Computed values

When one Xe atom in densified glassy SiO₂ (single-cell bottleneck in a ring containing 8 silicon and 8 oxygen atoms, center-to-nearest-atom distance 1.69 Å in the pristine glass, closest approach 2.70 Å between Xe and O) is calculated with r²SCAN on r²SCAN+rVV10 geometries (remark: not checked against measurements; the glass is a bond-switching model), the barrier to permeation (highest point of the easiest path through the glass, relative to the free gas) is 4.53 eV and the barrier to diffusion (highest point of the easiest path through the glass, relative to the lowest site) is 3.98 eV.